DFT results

MgAl2SiN4 in Pmn21 / G0W0 from r2SCAN / calculated G0W0 band gap: 6.44 eV
HgMgTe₂ in R3m / G0W0 from r2SCAN / calculated G0W0 band gap: 1.19 eV